Calculated properties

a shorted capacitor of polar (Pca21) Hf0.5Zr0.5O2 (001) between Si-ended CoSi2(001) electrodes (8 cation planes thick, ordered alloy, fluorite-type CoSi2 strained to fit the film, abrupt single-domain model, polarization counted from cubic fluorite, with 1 O removed for each outermost cation at its top interface, at the top electrode) was studied in r2SCAN+rVV10 (remark: this method missed its lab check; the electrode is strained by up to 5.1%; electrons in the film probably pin an interface's barrier; includes any change in the interface's bonding), where its change in electron Schottky barrier height on polarization reversal (P away from minus toward the electrode) equals 1.08 eV.
ferroelectric orthorhombic (Pca2_1) Hf0.5Zr0.5O2(001) sandwiched between short-circuited Ta(001) electrodes (8 cation layers thick, ordered alloy, bcc Ta strained to match the film, abrupt interfaces, single domain, polarization referenced to cubic fluorite) was studied in PBEsol with a finer k-mesh on r2SCAN+rVV10 geometries (remark: the same calculation in r2SCAN+rVV10 missed its lab check; includes any change in the interface's bonding), where its change in electron Schottky barrier height on polarization reversal (P away from minus toward the electrode) equals 0.25 eV.
a shorted capacitor of polar (Pca21) HfO2 (001) between Zr-ended ZrB2(0001) electrodes (8 cation planes thick, AlB2-type ZrB2 strained to fit the film, abrupt single-domain model, polarization counted from cubic fluorite) was studied in RPBE on r2SCAN+rVV10 geometries (remark: the same calculation in r2SCAN+rVV10 missed its lab check; includes any change in the interface's bonding), where its change in electron Schottky barrier height on polarization reversal (P away from minus toward the electrode) equals 0.62 eV.
a shorted metal-ferroelectric-metal structure of Pca2_1 HfO2(001) with Mo(110) as top and bottom electrodes (8 cation planes thick, bcc Mo strained to fit the film, abrupt single-domain model, polarization counted from cubic fluorite, with 1 O removed for each outermost cation at its top interface, at the top electrode) was studied in PBEsol on r2SCAN+rVV10 geometries (remark: the same calculation in r2SCAN+rVV10 missed its lab check; includes any change in the interface's bonding), where its change in electron Schottky barrier height on polarization reversal (P away from minus toward the electrode) equals 0.87 eV.
a shorted capacitor of wurtzite Al0.67Sc0.33N (0001) between Ti-ended TiN(111) electrodes (8 cation planes thick, ordered alloy with zigzag chains of the rarer cation, rock-salt TiN strained to fit the film, single domain, with Y in place of all the outermost cations at its top interface, at the top electrode) was studied in r2SCAN+rVV10 (remark: this method missed its lab check; the electrode is strained by up to 5.6%; an interface reacted; carriers spilled into the film in r2SCAN+rVV10, so barriers and fields reflect a pinned band edge, not the interface; includes any change in the interface's bonding), where its change in electron Schottky barrier height on polarization reversal (P away from minus toward the electrode) equals -1.80 eV and its effective screening length of the electrodes equals -0.068 Å.
the Ta(111)/wz-Al0.86Sc0.14N(0001)/Ta(111) heterostructure under short-circuit conditions (8-cation-plane alloy film, zigzag-chain minority-cation order, Ta (bcc) strained to match, abrupt contacts, single-domain state) was studied in r2SCAN+rVV10 (remark: this method missed its lab check; an electrode reconstructed; includes any change in the interface's bonding), where its change in electron Schottky barrier height on polarization reversal (P away from minus toward the electrode) equals 0.06 eV and its effective screening length of the electrodes equals 0.002 Å.
Within r2SCAN+rVV10, the Mo(110)/wz-Al0.67Sc0.33N(0001)/Mo(110) heterostructure under short-circuit conditions (8 cation planes thick, ordered alloy with zigzag chains of the rarer cation, bcc Mo strained to fit the film, abrupt single-domain model, with Nb in place of the metal of the electrode's first plane at its top interface, at the bottom electrode) (remark: this method missed its lab check; includes any change in the interface's bonding) is found to have a change in electron Schottky barrier height on polarization reversal (P away from minus toward the electrode) of -0.41 eV and an effective screening length of the electrodes of -0.016 Å.
a wurtzite Al0.67Sc0.33N (0001) film on a Mo(110) bottom contact and under an Al(111) top contact, electrodes shorted (8 cation planes thick, ordered alloy with zigzag chains of the rarer cation, bcc Mo and fcc Al strained to fit the film, abrupt single-domain model, at the bottom electrode) was studied in TASK on r2SCAN+rVV10 geometries (remark: the same calculation in r2SCAN+rVV10 missed its lab check; an electrode reconstructed; includes any change in the interface's bonding), where its change in electron Schottky barrier height on polarization reversal (P away from minus toward the electrode) equals -0.46 eV.
the Pt(111)/wz-Al0.67Sc0.33N(0001)/Pt(111) heterostructure under short-circuit conditions (8 cation planes thick, ordered alloy with zigzag chains of the rarer cation, fcc Pt strained to fit the film, abrupt single-domain model, with Nb in place of the metal of the electrode's first plane at its top interface, at the top electrode) was studied in LDA on r2SCAN+rVV10 geometries (remark: the same calculation in r2SCAN+rVV10 missed its lab check; an electrode reconstructed; includes any change in the interface's bonding), where its change in electron Schottky barrier height on polarization reversal (P away from minus toward the electrode) equals -0.74 eV.
Within r2SCAN+rVV10, a hexagonal wurtzite AlN(0001) slab between the Ti-terminated (111) surfaces of two TiN electrodes shorted together (8 cation planes thick, rock-salt TiN strained to fit the film, abrupt single-domain model, with 1 N added for each outermost cation at its top interface, at the top electrode) (remark: this method missed its lab check; an electrode reconstructed; includes any change in the interface's bonding) is found to have a change in electron Schottky barrier height on polarization reversal (P away from minus toward the electrode) of 0.75 eV and an effective screening length of the electrodes of 0.025 Å.
Within RPBE on r2SCAN+rVV10 geometries, a short-circuited CoAl(110)/wurtzite ZnO(0001)/CoAl(110) capacitor (8 cation planes thick, CsCl-type CoAl strained to fit the film, single domain) (remark: the same calculation in r2SCAN+rVV10 missed its lab check; an interface reacted; carriers spilled into the film in r2SCAN+rVV10, so barriers and fields reflect a pinned band edge, not the interface; includes any change in the interface's bonding) is found to have a change in electron Schottky barrier height on polarization reversal (P away from minus toward the electrode) of -1.08 eV.
Within PBEsol with a finer k-mesh on r2SCAN+rVV10 geometries, a shorted capacitor of wurtzite Al0.67Sc0.33N (0001) on Pt(111) and under Zr-ended ZrN(111) (8 cation planes thick, ordered alloy with zigzag chains of the rarer cation, fcc Pt and rock-salt ZrN strained to fit the film, abrupt single-domain model, at the bottom electrode) (remark: the same calculation in r2SCAN+rVV10 missed its lab check; a band edge may be pinned at the Fermi level; includes any change in the interface's bonding) is found to have a change in electron Schottky barrier height on polarization reversal (P away from minus toward the electrode) of -0.54 eV.